Simulation summary

crystal & symmetry & system & functional & remark & result \\
\hline
monoclinic HfO$_2$ & P2$_1$/c, monoclinic & substitutional Pb impurity at the Hf site, spin-1/2 center with charge -1 and roughly C1 symmetry & PBEsol on HSE06 geometries & this charge is never the stable one & net spin on all the Hf atoms 0.06 electrons; net spin on all the O atoms 0.65 electrons; net spin on all the Pb atoms 0.29 electrons \\
hexagonal La$_2$O$_3$ & P$\bar{3}$m1, trigonal & Hf–vacancy defect pair (Hf$_{La}$–V$_{La}$), spin-1/2 center with charge +1 and roughly C1 symmetry & DD-PBE0 on HSE06 geometries & a lower, rearranged state exists & net spin on all the Hf atoms 0.00 electrons; net spin on all the La atoms 0.00 electrons; net spin on all the O atoms 1.00 electrons \\
ordered Hf$_{0.5}$Zr$_{0.5}$O$_2$ & Pc, monoclinic & Si–W defect pair (Si$_{Hf}$–W$_{Hf}$), polar orthorhombic phase, Hf and Zr on alternating (001) planes, 0 charge state, spin S = 1, ≈C1 symmetry & r2SCAN on HSE06 geometries & - & net spin on all the Hf atoms 0.03 electrons; net spin on all the O atoms 0.42 electrons; net spin on all the Si atoms 0.00 electrons; net spin on all the W atoms 1.44 electrons; net spin on all the Zr atoms 0.10 electrons \\
HfSiO4 & I41/amd & vacancy of Si, charge +2, spin 2, about Cs symmetry & r2SCAN on HSE06 geometries & a lower, rearranged state exists; the state is in doubt & net spin on all the Hf atoms -0.06 electrons; net spin on all the O atoms 4.08 electrons; net spin on all the Si atoms -0.01 electrons \\